* KLaTi2O6 in P4/mmm: MACE-MPA-0+D3(BJ) (machine-learned potential) formation energy -3.29 eV per atom
* Sr2OI2 in Cmmm, no. 65: PBEsol (remark: without LO-TO splitting) highest zone-center phonon 360 cm⁻¹
* PbSi11 in Cm: r²SCAN (remark: doubtful: it includes the strain energy of another functional's geometry) formation energy 0.11 eV per atom
* ScBiO2Se in I4mm, no. 107: HSE06 theoretical band gap 1.97 eV